First-principles data

HfV2Al4 in I4/mmm, on the lattice of HfV2Ga4 by MS-PBEl => D(E) averaged from about 0.2 eV below to about 0.2 eV above E_F 0.451 states/eV per atom